DFT results

Q: What does SCAN give for a (1 1 0) slab of sinoite (Si2N2O) (slab thickness = 18.9 Å) (remark: doubtful: it includes the strain energy of another functional's geometry)?
A: The γ_surf is 2.06 J m⁻².

Task: estimate the EAM (force field) result for a (1 1 0) slab of Ni-Al compound NiAl (P2_13) (slab thickness = 9.8 Å).
Answer: γ_surf 2.03 J m⁻²

Task: estimate the SevenNet-l3i5 (machine-learned potential) result for the (10-10) surface of cinnabar-type CdTe (P3221) (5.3 Å film).
Answer: γ_surf 0.17 J m⁻²

Task: estimate the PET-MAD-S 1.6 (machine-learned potential) result for a (11-20) slab of tungsten molybdenum nitride (WMoN2) (P3m1) (slab thickness = 4.4 Å).
Answer: γ_surf 1.43 J m⁻²

Task: estimate the SevenNet-l3i5+D3(BJ) (machine-learned potential) result for a (10-10) slab of α-Na2MgPb (slab thickness = 13.4 Å).
Answer: γ_surf 0.60 J m⁻²

Task: estimate the MACE-MPA-0 (machine-learned potential) result for a (1 1 0) slab of hafnium titanium carbide (HfTiC2) (P4/mmm) (slab thickness = 6.7 Å).
Answer: γ_surf 2.05 J m⁻²

Task: estimate the PBE result for the (010) surface of Cd3ZnS2Se2 (Cm) (10.4 Å film).
Answer: γ_surf 0.28 J m⁻²

Task: estimate the PET-OMat-S (machine-learned potential) result for a (0 1 0) slab of Ta-Al compound TaAl (Cmmm) (slab thickness = 14.8 Å).
Answer: γ_surf 1.87 J m⁻²